First-principles data

When CrCoTe2Br2 (space group P-1) is calculated with r²SCAN+rVV10 (remark: doubtful: it includes the strain energy of another functional's geometry), the enthalpy of mixing ΔH_mix from the C2/m end members CoTeBr and CrTeBr is 26.71 meV/atom. We ran PBEsol on the (110) NiRuY₂ surface (space group Fm3̄m) (slab thickness = 4.7 Å) and found that its work function Φ is 3.14 eV. We ran LDA on the (100) Mg₂Te₅Zn₃ surface (space group I4̄m2) (slab thickness = 8.8 Å) (remark: doubtful: it includes the strain energy of another functional's geometry) and found that its γ_surf is 0.43 J/m². When a neutral Mg monovacancy (V(Mg)) in Al₈MgSr₃ (space group R3m) (48-atom simulation cell, with respect to the elemental phases) is calculated with HSE06 (remark: doubtful: it includes the strain energy of another functional's geometry), the defect formation energy is 0.63 eV. When AsIn₂P (space group Pmc2₁) is calculated with evGW0@r²SCAN, the calculated band gap is 0.87 eV. We ran SevenNet-l3i5+D3(BJ) (machine-learned potential) on AlAs₄GaMgSn (space group I4̄) and found that its E_form is -0.32 eV atom⁻¹. When a neutral Ca-on-Ga antisite in CaIn6Ga (space group P4/mmm) (32-atom cell) is calculated with r2SCAN, the average DOS within approximately ±0.4 eV of the Fermi level is 0.426 states/eV per atom. We ran HSE06 on a neutral Cu interstitial (Cuᵢ) in Al₅In₂Sb₇ (space group I4̄m2) (28-atom simulation cell, with respect to the elemental phases) (remark: doubtful: it includes the strain energy of another functional's geometry) and found that its defect formation energy is 1.44 eV. When CuGaO₄Pd (space group Imma) is calculated with r2SCAN, the a-axis lattice constant is 5.897 Å, the b-axis lattice constant is 6.055 Å and the unit-cell parameter c is 8.454 Å. We ran r2SCAN on the (100) Ag₂B₂SSe₃ surface (space group C2) (slab thickness = 4.5 Å) and found that its ionization potential is 5.65 eV. When the (100) surface of LaIr2Al2 (space group P4/nmm) (6.4 Å film) is calculated with HSE06, the work function Φ is 3.96 eV. When a Cu dopant on a Be site (Cu(Be)) (site 2 of 2) in As₄Be₂SiSn (space group I4̄) (site fraction 1/10) is calculated with r2SCAN, the energy of substitution is 1.13 eV.